Simulation summary

Compound & Space group & System & Method & Remark & Result \\
\hline
water-solvated [WO2(C2H4NO2)(C2H5NO2)(OH)] complex & - & octahedral, singlet, ligand bound by 1 amine N and 2 carboxyl O, protonated at amine N; ligand, in any protonation state: glycinate & ωB97M-V/SMD//B3LYP-D4 with 12 explicit outer waters & - & sum of IAO charges on the outer-shell water molecules -0.01 e \\
90-degree asymmetric boundary joining the (1 0 0) and (0 1 0) faces of two MnP-type NiSi grains & - & - & LAK + Landauer transport & the same calculation in r2SCAN missed its lab check on pure metals' clean boundaries; may not be converged & RA product 2.03 fΩ m²; mean probability of electron backscattering into the (1 0 0) grain for incidence from that grain 56.6 %; mean probability of electron backscattering into the (0 1 0) grain for incidence from that grain 52.0 %; Landauer conductance per unit area 0.2674 ×10¹⁵ S/m² \\
bare TiN(100) & - & reaction Mo(MeCp)(CO)2(NO) → O* + C8H7MoNO2* (Mo(MeCp)(CO)2(NO) = dicarbonyl(methylcyclopentadienyl)(nitrosyl)molybdenum), 1.16 nm² cell & rev-vdW-DF2//r²SCAN+rVV10 & r2SCAN+rVV10 missed its lab check on barriers & Ea from the adsorbed state 0.52 eV; ΔE‡ relative to the separated reactants -1.76 eV \\
bromine-passivated silicon (001) surface with 2×1 periodicity & - & neutral C atom on Si's site, 2.36 nm² slab cell & r²SCAN+rVV10 & - & average bond length between C in the outermost atomic layer and its host neighbors 1.97 Å; mean C–host bond length d_avg at a site in the second atomic layer 1.98 Å; mean length of the C atom's bonds to the host (in the third atomic layer (between the dimer rows)) 2.02 Å; mean length of the C atom's bonds to the host (in the third atomic layer (under a dimer row)) 1.99 Å; mean length of the C atom's bonds to the host (in the fourth atomic layer (between the dimer rows)) 2.02 Å; mean length of the C atom's bonds to the host (in the fourth atomic layer (under a dimer row)) 1.98 Å \\
[In(NO3)(OH)(H2O)4]⁺(aq) & - & octahedral, singlet, ligand bound by 1 O; ligand, in any protonation state: nitrate & ωB97M-V/SMD//B3LYP-D4 with no outer waters & - & IAO-derived charge on the indium atom 1.65 e; net charge on the NO3 ligand from IAO population analysis -0.71 e; average IAO charge per water ligand 0.17 e; hydroxo ligand charge q(OH) from IAO population analysis -0.61 e; IAO partial charge of the most positively charged hydrogen atom 0.443 e \\
clean Ru(0001) surface & - & reaction HfCp2Cl2 → Hf(C5H5)2Cl* + Cl* (HfCp2Cl2 = dichlorobis(cyclopentadienyl)hafnium) at a full inhibitor layer of aniline (bound by aniline → C6H6N* + ½ H2; 1.9 per nm²), less one molecule per cell,, surface cell area 1.57 nm², p = 10 Pa & transition-state theory on r²SCAN+rVV10 & not checked against measurements; an unconfirmed saddle; with estimated vibrations & log10(r_net / s⁻¹) per site at 150 °C, competing reactions neglected 4.1; log10(r_net / s⁻¹) per site at 250 °C, competing reactions neglected 4.1; log10(r_net / s⁻¹) per site at 350 °C, competing reactions neglected 3.6 \\
Cu_3 cluster on α-cristobalite SiO2(101) (4.9 Si-H/nm²) & - & most favorable stacked or standing-up configuration & r²SCAN+rVV10 & - & smallest Cu-Cu separation within the cluster 2.26 Å; shortest distance to a surface O atom 2.03 Å; cluster net charge from Bader analysis 0.05 e; Σm_Hirshfeld over the cluster atoms (spin only) 0.8 Bohr magnetons; E_adh (vs. isolated cluster at its as-adsorbed geometry, positive if bound) 1.06 eV \\
gas-phase reaction GaCl2(NMe2) → GaCl(NMe2) + Cl & - & - & PBE0-D3(BJ) & not checked against measurements & ΔH_diss(298 K) of the bond 418.4 kJ mol⁻¹; ΔrS(298 K, 1 bar) 143 J/(mol K) \\
gaseous Si(OH)(OtBu)2 & - & name: bis(tert-butoxo)(hydroxo)silicon & ωB97M-V without VV10//ωB97X-D3(BJ) & not checked against measurements & electronic contribution to the mean static polarizability 20.8 Å3 \\
the gas-phase reaction IrCp(C2H4)2 + NH3 → Ir(NH2)(C2H4)2 + CpH & - & - & transition-state theory on PBE0-D3(BJ) & not checked against measurements; the saddle lies below the separated products; the barrier from the reactants' complex may be much higher & lg(k′/s⁻¹) at 200 °C and 100 Pa coreactant partial pressure, pseudo-first-order -15.3; lg(k′/s⁻¹) at 300 °C and 100 Pa coreactant partial pressure, pseudo-first-order -11.8; lg(k′/s⁻¹) at 400 °C and 100 Pa coreactant partial pressure, pseudo-first-order -9.8 \\
gas-phase reaction Al(NMe2)(OH)2 → Al(NMe2)(OH) + OH & - & - & CCSD(T)//PBE0-D3(BJ) & not checked against measurements & ΔH_diss(298 K) of the bond 538.0 kJ mol⁻¹ \\
one Pd atom on a substrate-free 1T-ZrS2 single layer with an isolated S vacancy in the upper atomic plane of S & - & adatom site after deposition from below & r²SCAN+rVV10 & this method missed its lab check & z (mid-plane of the sheet = 0) -1.63 Å \\
CH3OH* → CH3* + OH* step on the Si-terminated PtSi(011) surface, indexed with b < a < c & - & - & optB88-vdW//rev-vdW-DF2 & the same calculation in rev-vdW-DF2 missed its lab check & barrier height from the adsorbed reactant to the transition state 0.73 eV; TS energy vs. gas-phase reactant -0.08 eV \\
amorphous In-Ga-Zn oxide (In:Ga:Zn = 4:1:1) & - & O atom (bonded to 2 In and 1 Zn at 1.89 to 2.14 Å), defect-free, quenched sample 4 & r²SCAN with semicore states & such values missed their lab check; a learned potential made the glass & NQCC C_Q for ¹⁷O 4.14 MHz \\
Ca3Au4 & R-3 & r²SCAN geometry & r²SCAN + Boltzmann transport with a constant mean free path & this method missed its lab check; the bands' parts of the mean Hall coefficient nearly cancel, so unequal scattering could change even its sign & ordinary low-field Hall coefficient RH for B ∥ a at 295 K (negative for electrons) -2.28 ×10⁻¹⁰ m³/C; ordinary part of the weak-field Hall coefficient at 295 K for H//c (RH < 0 if electron-like) -4.18 ×10⁻¹⁰ m³/C; ordinary Hall effect (OHE) coefficient averaged over orientations at 295 K (weak field, negative for electrons) -2.91 ×10⁻¹⁰ m³/C \\
amorphous Zn2SiO4 network & - & reaction Zn-O + H2O → Zn-OH + H-O of one molecule with one Zn-O bond, one representative bond of length 1.96 Å between the attacked Zn (bound to 4 O) and the departing O (bound to 1 Si and 2 Zn, at 113° and 121° to the bond) & PBE0-D3(BJ) on r²SCAN+rVV10 geometries & the same calculation in r2SCAN+rVV10 missed its lab check on reaction energies; a learned potential made the glass; other bonds change too; the search is unsure in glasses with a metal & product-state energy with the free molecule plus empty glass as the zero of energy (negative = more stable) 0.09 eV \\
amorphous In-Ga oxide (In:Ga = 1:2) & - & O atom (bonded to 1 In and 2 Ga at 1.84 to 2.21 Å), defect-free, quenched sample 2 & r2SCAN & such values missed their lab check; a learned potential made the glass & NQCC C_Q for ¹⁷O -2.89 MHz; EFG asymmetry parameter η 0.82 \\
gaseous HfI4 & - & name: hafnium tetraiodide & ωB97X-D3(BJ) & - & zero point energy (ZPE) 0.071 eV; ω_min (harmonic) 44 cm-1; highest harmonic vibrational frequency 238 cm-1 \\
dissociative ionization of gaseous GeBr4 into GeBr3 + Br⁺ + 2 e⁻ by electron impact & - & - & ωB97M-V//ωB97X-D3(BJ) & not checked against measurements & Eth (thermochemical, 0 K) 14.68 eV \\
SiBrI3 adsorbed on Si-terminated TaSi2(10-12) & - & - & r²SCAN+rVV10//rev-vdW-DF2 & the same calculation in rev-vdW-DF2 missed its lab check; some starts fell apart, so it may be short-lived & adsorption energy ΔE_ads (exothermic negative) -0.72 eV; E_f (vs. HBr(g), SiH4(g), HI(g), H2(g)) -3.56 eV \\
anion-substituted rock-salt Al0.75Sc0.25N with O on 12.5% of the anion sublattice and compensating vacancies on 4.17% of the cation sublattice & - & unstressed, disorder represented by a single Al34Sc12N42O6 quasirandom cell & HSE06 on r²SCAN+rVV10 geometries & not checked against measurements & VBM relative to wurtzite, aligned at the anions 0.25 eV; E_CBM − E_CBM(wurtzite), aligned at the anions -0.71 eV \\
InGaZnO4 & P2/m & (V_Ga + Al_Ga) complex, Ga and Zn ordered in rows, charge -2, spin 1/2, about Cs symmetry, nucleus: O with 1 Al at 1.91 Å and 3 In at 2.21 to 2.24 Å, 2.61 Å from the atom with the most spin & DD-PBE0 on HSE06 geometries & - & isotropic hyperfine parameter a for ¹⁷O -5.42 MHz; ¹⁷O dipolar hyperfine coupling T (A∥ = a_iso + 2T) -7.12 MHz; eQV_zz/h at the ¹⁷O nucleus -0.99 MHz; Voronoi atomic spin population ρ 0.038 electrons \\
Nb(110) with 0.8 F per nm² on its terrace & - & etch step *Nb + *F → NbF(g) (the Nb is an adatom, and takes F from the terrace), 1.23 nm² cell & transition-state theory on RPBE//r²SCAN+rVV10 & not checked against measurements; a higher saddle may lie on the way; its electronic state is in doubt; the products lie above the transition state & log10 of the rate coefficient for barrier crossing in s⁻¹ at 25 °C 4.5; log10 of the rate coefficient for barrier crossing in s⁻¹ at 250 °C 8.1; log10 of the rate coefficient for barrier crossing in s⁻¹ at 600 °C 10.1 \\
P21/c monoclinic phase of Hf0.5Zr0.5O2 with Gd dopants at 6.25% of cation sites and charge-neutralizing O vacancies at 1.56% of sites & - & epitaxially strained to the (111) plane of the polar phase at +2% biaxial strain, in its own lowest-energy orientation, single Hf15Zr15Gd2O63 SQS & HSE06 on r²SCAN+rVV10 geometries & not checked against measurements & total energy relative to the ferroelectric orthorhombic (Pca2_1) film 4.3 meV per formula unit \\